According to r2SCAN+U, CrNi₁₆Si₇O₃₂ in P-43m (remark: the magnetic order is undecided) has a maximum local moment m_max of 1.70 Bohr magnetons, a μ0M of 0.31 T and an energy of the lowest non-ferromagnetic order relative to the ferromagnetic state of -15 meV per magnetic atom.